First-principles data

PBEsol ΔSCF on r2SCAN+rVV10 geometries gives a surface Zr atom (bonded to 6 O, and to F of the adsorbate; 1.7 Å below the adsorbate-free surface's top heavy atom) beside reacted HF (split into F (on Zr) and H (on O)) on hydroxylated monoclinic ZrO2(-111) surface (4.5 bridging OH/nm²) (at a coverage of 0.75/nm²) (remark: its lab check passed, but had no case like this; its calibration, in a metal, may not carry over; other products may be lower; less sure for a transition metal in a compound) a Zr 3d5/2 core ionization energy (relative to the vacuum level of the surface with no adsorbate, calibrated using one experimental peak) of 185.95 eV.